When Pm-3m ScAl3(111) on Fddd TiGe2(010) is calculated with r2SCAN+rVV10, the work of separation is 2.23 J/m², the shortest interfacial contact distance is 2.48 Å and the work function difference (ScAl$_{3}$ minus TiGe$_{2}$) is -0.306 eV. We ran r2SCAN+rVV10 on the orthorhombic Ag$_{3}$Sn(001)/trirutile ZnSb$_{2}$O$_{6}$(100) interface (remark: this method failed a lab check: work of separation) and found that its work of separation is 1.27 J/m². When the pyrochlore La$_{2}$Zr$_{2}$O$_{7}$(110)/tetragonal CuInS$_{2}$(110) interface is calculated with r2SCAN+rVV10, the work of separation is 0.730 J/m², the shortest interfacial contact distance is 2.04 Å and the interfacial dipole is -1.48 eV. We ran r2SCAN+rVV10 on I41/amd TaBO4(110) on I4/mmm Ba2PbO4(001) and found that its work of separation is 1.48 J/m², its shortest interfacial contact distance is 1.79 Å and its interfacial dipole is 3.11 eV. When I4/mmm In(101) on P4/mbm Hf3Si2(110), fit 3 is calculated with r2SCAN+rVV10, the work of separation is 2.97 J/m², the shortest interfacial contact distance is 2.95 Å and the work function difference (In minus Hf$_{3}$Si$_{2}$) is -0.195 eV. We ran r2SCAN+rVV10 on the pyrite-type RuTe$_{2}$(110)/TiO$_{2}$(110) [P4$_{2}$/mnm] interface and found that its work of separation is 0.629 J/m², its shortest interfacial contact distance is 2.00 Å and its interfacial dipole is -0.175 eV. We ran r2SCAN+rVV10 on the orthorhombic Ti$_{9}$Se$_{2}$(010)/body-centered tetragonal In(110) interface and found that its work of separation is 1.79 J/m², its shortest interfacial contact distance is 2.97 Å and its work function difference (Ti$_{9}$Se$_{2}$ minus In) is -0.0390 eV. When the cuprite Cu$_{2}$O(110)/vacancy-ordered double perovskite Cs$_{2}$ZrCl$_{6}$(110) interface is calculated with r2SCAN+rVV10, the work of separation is 0.363 J/m², the shortest interfacial contact distance is 2.15 Å and the interfacial dipole is 0.514 eV. We ran r2SCAN+rVV10 on the cubic C(100)/orthorhombic Ba$_{2}$ZnSb$_{2}$(010) interface and found that its work of separation is 1.04 J/m², its shortest interfacial contact distance is 2.26 Å and its interfacial dipole is 2.59 eV. We ran r2SCAN+rVV10 on the orthorhombic SrNbO$_{3}$(101)/bcc W(110) interface and found that its work of separation is 3.07 J/m², its shortest interfacial contact distance is 2.13 Å and its work function difference (SrNbO$_{3}$ minus W) is -2.82 eV. When the hexagonal WC(10$\bar{1}$0)/orthorhombic Ag$_{3}$PS$_{4}$(010) interface, lattice match 2 is calculated with r2SCAN+rVV10 (remark: this method failed a lab check: work of separation), the work of separation is 1.07 J/m². We ran r2SCAN+rVV10 on the monoclinic AlGa$_{3}$N$_{4}$(010) [wurtzite (11-20)]/hexagonal MoSe$_{2}$(0001) interface and found that its work of separation is 0.382 J/m², its shortest interfacial contact distance is 3.00 Å and its interfacial dipole is 0.346 eV. When the fcc Al(111)/rhombohedral GaF$_{3}$(10$\bar{1}$4) interface, lattice match 2 is calculated with r2SCAN+rVV10 (remark: this method failed a lab check: work of separation), the work of separation is 1.14 J/m². We ran r2SCAN+rVV10 on the tetragonal Ba$_{3}$SiO$_{5}$(001)/cubic LaAlO$_{3}$(100) interface, lattice match 2 and found that its work of separation is 2.82 J/m², its shortest interfacial contact distance is 1.94 Å and its interfacial dipole is -1.54 eV. We ran r2SCAN+rVV10 on the orthorhombic PdSe$_{2}$(001)/trigonal CaMg$_{2}$Bi$_{2}$(0001) interface and found that its work of separation is 0.591 J/m², its shortest interfacial contact distance is 2.66 Å and its interfacial dipole is 0.584 eV. We ran r2SCAN+rVV10 on the monoclinic SrNb$_{2}$O$_{6}$(011)/tetragonal SrS$_{2}$(100) interface and found that its work of separation is 0.816 J/m², its shortest interfacial contact distance is 2.59 Å and its interfacial dipole is -1.94 eV.